Q: What does LDA (VWN) give for the Sc1 Si1 Y1(100) surface [I4/mmm, no. 139] (8.3 Å film) (remark: doubtful: it includes the strain energy of another functional's geometry)?
A: The γ_surf is 1.51 J/m^2.

Task: estimate the r²SCAN result for the (11-20) surface of TaMoN2 [P-3m1] (7.2 Å film).
Answer: γ_surf 2.67 J/m^2

Task: estimate the rMS-RPBEl result for the La1 Rh1 Si1(001) surface [P2_13, no. 198] (12.7 Å film) (remark: doubtful: it includes the strain energy of another functional's geometry).
Answer: γ_surf 1.33 J/m^2

Task: estimate the GGA-PBEsol result for the (110) surface of V3Fe2 [P4/mmm] (8.1 Å film).
Answer: γ_surf 2.75 J/m^2

Q: What does r²SCAN give for the Sb1 Si1 Ti1(100) surface [P4/nmm, no. 129] (9.0 Å film)?
A: The γ_surf is 1.46 J/m^2.

Task: estimate the r²SCAN result for the zircon-type TmCrO4(110) surface (5.0 Å film) (remark: doubtful).
Answer: γ_surf 0.79 J/m^2

Task: estimate the HSE06 result for the Mo1 Nb4 W5(110) surface [P4/mmm, no. 123] (9.0 Å film) (remark: doubtful: it includes the strain energy of another functional's geometry).
Answer: γ_surf 3.15 J/m^2

Q: What does GGA-PBEsol give for the (100) surface of LaRuNiAs2 [P4/nmm] (6.4 Å film)?
A: The γ_surf is 1.44 J/m^2.

Task: estimate the r²SCAN result for the (110) surface of Ni3B [I-4] (11.8 Å film).
Answer: γ_surf 2.18 J/m^2

Q: What does SCAN+rVV10 give for the (100) surface of Fr4RbBr5 [Immm] (10.2 Å film) (remark: doubtful: it includes the strain energy of another functional's geometry)?
A: The γ_surf is 0.22 J/m^2.

Q: What does r²SCAN give for the (010) surface of TiMo3 [Cmmm] (6.7 Å film)?
A: The γ_surf is 2.83 J/m^2.

Q: What does GGA-PBEsol give for the Co2 Si2 Sm1(101) surface [I4/mmm, no. 139] (7.2 Å film)?
A: The γ_surf is 2.09 J/m^2.

Q: What does GGA-PBEsol give for the (100) surface of CsBi2F7 [Cmmm] (14.5 Å film)?
A: The γ_surf is 0.25 J/m^2.

Q: What does HSE06 give for the In2 O7 Ti2(110) surface [C2/m, no. 12] (10.4 Å film)?
A: The γ_surf is 0.94 J/m^2.

Task: estimate the GGA-PBEsol result for the (100) surface of MoPt2 [Immm] (6.9 Å film).
Answer: γ_surf 2.86 J/m^2

Q: What does EAM (force field) give for the Co3 Ni3 Pt1(0001) surface [P6_3/m, no. 176] (10.2 Å film)?
A: The γ_surf is 2.11 J/m^2.

Task: estimate the GGA-PBEsol result for the Co1 Ni3 Pt1(11-20) surface [R3m, no. 160] (7.7 Å film).
Answer: γ_surf 2.38 J/m^2

Q: What does SevenNet-0 (machine-learned potential) give for the Ag1 Ba1 Sn1(001) surface [P2_13, no. 198] (7.3 Å film)?
A: The γ_surf is 0.28 J/m^2.

Task: estimate the r²SCAN+rVV10 result for the Ca1 Rh1 Zn1(110) surface [Pnma, no. 62] (11.1 Å film) (remark: doubtful: it includes the strain energy of another functional's geometry).
Answer: γ_surf 1.44 J/m^2

Q: What does r²SCAN+D4 give for the Ga1 In5 Sb6(100) surface [C2, no. 5] (13.7 Å film)?
A: The γ_surf is 0.53 J/m^2.

Task: estimate the LDA result for the Cu2 Ga2 Mg1 Sc1(11-20) surface [P-3m1, no. 164] (10.6 Å film) (remark: doubtful: it includes the strain energy of another functional's geometry).
Answer: γ_surf 1.56 J/m^2

Q: What does MS-B86bl give for the Ga1 O3 Si1(10-11) surface [P-31m, no. 162] (10.1 Å film) (remark: doubtful: it includes the strain energy of another functional's geometry)?
A: The γ_surf is 1.00 J/m^2.

Task: estimate the HISS result for the Mo1 N2 Zr1(10-10) surface [P31m, no. 157] (15.1 Å film) (remark: doubtful: it includes the strain energy of another functional's geometry).
Answer: γ_surf 3.31 J/m^2

Task: estimate the r²SCAN+rVV10 result for the (010) surface of CaNi2P4 [Fddd] (4.6 Å film).
Answer: γ_surf 1.20 J/m^2